Calculated properties

crystal; case; theory; remark; thermodynamic threshold energy at 0 K [eV]
dissociative attachment of a free electron to an isolated ICl molecule producing I and Cl⁻; -; B2GP-PLYP-D3(BJ)//ωB97X-D3(BJ); not checked against measurements; -1.54
dissociative electron ionisation of an isolated POBr₃ molecule giving neutral POBr₂, Br⁺ and 2 outgoing electrons; -; r²SCAN-D4//ωB97X-D3(BJ); not checked against measurements; 14.56
the gas-phase dissociative electron attachment e⁻ + SnF4(OMe2) → SnF3(OMe2)⁻ (as loosely held pieces) + F; -; B2GP-PLYP-D3(BJ)//ωB97X-D3(BJ); not checked against measurements; 0.93
the gas-phase ion-pair formation e⁻ + HfF(NMe2) → Hf(NMe2)⁺ + F⁻ + e⁻; -; r²SCAN-D4//ωB97X-D3(BJ); not checked against measurements; 9.32
electron-induced dipolar dissociation of gaseous SnCl₂(OH) into Cl⁻ and SnCl(OH)⁺; -; CCSD(T)//ωB97X-D3(BJ); not checked against measurements; 8.02
CF₂CBr⁻ formation by electron attachment to gas-phase C₂F₃Br with loss of a neutral fluorine atom; parent molecule: bromotrifluoroethylene; PBE0-D3(BJ)//ωB97X-D3(BJ); not checked against measurements; 2.56
electron-attachment-induced cleavage of vapor-phase YHCl₂ into neutral YCl₂ and the atomic hydrogen anion; -; B2GP-PLYP-D3(BJ)//ωB97X-D3(BJ); not checked against measurements; 2.34
gas-phase dissociative ionization e⁻ + SnH2(OMe2) → SnH(OMe2)⁺ + H + 2 e⁻; -; B2GP-PLYP-D3(BJ)//ωB97X-D3(BJ); not checked against measurements; 8.55
gas-phase electron-impact dissociative ionization e + MgI(NH₂) → MgI⁺ + NH₂ + 2e; -; B2GP-PLYP-D3(BJ)//ωB97X-D3(BJ); not checked against measurements; 10.88
the gas-phase ion-pair formation e⁻ + AsO2Cl → AsOCl⁺ + O⁻ + e⁻; -; ωB97M-V//ωB97X-D3(BJ); "not checked against measurements; unsure, as CCSD(T) disagrees"; 11.85
e + SiH₂FI → I + SiH₂F+ + 2e (dissociative ionization, gas phase); -; PBE0-D3(BJ)//ωB97X-D3(BJ); not checked against measurements; 11.46
gas-phase ion-pair formation e⁻ + MoCl2(OMe) → MoCl2⁻ + OCH3⁺ (rearranged) + e⁻; -; r²SCAN-D4//ωB97X-D3(BJ); not checked against measurements; 8.88